formula & symmetry & functional & remark & net moment [μB per atom] & observed \\
\hline
monoclinic Cu$_2$SiS$_3$ & - & r2SCAN+rVV10 & - & 0.00 & - \\
orthorhombic InZr$_4$N$_2$ & Cmcm, orthorhombic & r2SCAN & - & 0.00 & - \\
orthorhombic Tm$_2$BaSe$_4$ & Pnma, orthorhombic & r2SCAN & 4f moments left out & 0.00 & - \\
triclinic AuSi$_{29}$N$_{40}$ & P1, triclinic & r2SCAN & the magnetic order is undecided & 0.01 & - \\
monoclinic Bi$_7$LaSi$_8$O$_{28}$ & C2, monoclinic & r2SCANh & - & 0.00 & - \\
tetragonal Fe$_3$Er$_2$Si$_5$ & P4/mnc, tetragonal & r2SCAN & 4f moments left out; the magnetic order is undecided & 0.00 & - \\
pyrochlore Pt$_2$Y$_2$O$_7$ & - & r2SCAN+rVV10 & - & 0.00 & - \\
tetragonal Bi$_5$SnLa$_8$ & I$\bar{4}$, tetragonal & r2SCAN & - & 0.34 & - \\
Eu2SiO4 & Pnma & r2SCAN & - & 2.00 & saturation moment per atom = 1.71 μB (orthorhombic, powder, 0 K) \\
monoclinic Ta$_3$BiGd$_{12}$O$_{28}$ & C2/m, monoclinic & r2SCAN & the magnetic order is undecided & 0.64 & - \\
orthorhombic cobalt orthosilicate (Co$_2$SiO$_4$) & Pnma, orthorhombic & r2SCAN & - & 0.21 & - \\
tetragonal AuMn$_2$Ti$_3$ & P4/mmm, tetragonal & r2SCAN & - & 0.00 & - \\
cubic In$_{27}$SbP$_{26}$ & F$\bar{4}$3m, cubic & r2SCAN+rVV10 & - & 0.00 & - \\
tetragonal GaTi$_5$Sb$_2$ & I4/mcm, tetragonal & r2SCAN & - & 0.00 & - \\
orthorhombic In$_3$Zr$_7$N$_2$ & Cmmm, orthorhombic & r2SCAN & - & 0.00 & - \\
rhombohedral Sr$_6$BiAlB$_6$O$_{18}$ & R$\bar{3}$, rhombohedral & r2SCAN & - & 0.00 & - \\
rhombohedral Ru$_3$MoY$_2$ & R$\bar{3}$m, rhombohedral & r2SCAN+rVV10 & the magnetic order is undecided & 0.12 & - \\
monoclinic MnGe$_2$Se$_4$ & Cm, monoclinic & r2SCAN+rVV10 & - & 0.00 & - \\
tetragonal In$_5$NiPu & P4/mmm, tetragonal & r2SCAN & - & 0.00 & - \\
orthorhombic Zn$_5$Ni$_6$Y$_3$ & Immm, orthorhombic & r2SCAN & - & 0.00 & - \\
orthorhombic MoHoC$_2$ & Pnma, orthorhombic & r2SCAN & 4f moments left out & 0.00 & - \\
trigonal Ag$_2$BaS$_2$ & P$\bar{3}$m1, trigonal & r2SCAN & - & 0.00 & - \\
triclinic RuBe$_8$Zn$_7$S$_{16}$ & P1, triclinic & r2SCAN & the magnetic order is undecided & 0.06 & - \\
orthorhombic Hg$_2$CuTe$_3$ & Imm2, orthorhombic & r2SCAN & - & 0.00 & - \\
orthorhombic AlGaInSb$_3$ & Imm2, orthorhombic & r2SCAN+rVV10 & - & 0.00 & - \\
SrSn3 & R-3m & r2SCAN & - & 0.00 & - \\
tetragonal In$_2$AgSbTe$_2$ & I$\bar{4}$m2, tetragonal & HSE06 & - & 0.00 & - \\
cubic TaAg$_3$Te$_4$ & P$\bar{4}$3m, cubic & r2SCAN & - & 0.00 & - \\
orthorhombic LaTeI & Pmmn, orthorhombic & HSE06 & - & 0.00 & - \\
hexagonal GaRuU & P$\bar{6}$2m, hexagonal & PBEsol & - & 0.48 & - \\
tetragonal InCu$_2$BS$_4$ & I$\bar{4}$, tetragonal & HSE06 & - & 0.00 & - \\
hexagonal AgZr$_5$Sb$_3$ & P6$_3$/mcm, hexagonal & r2SCAN & - & 0.00 & - \\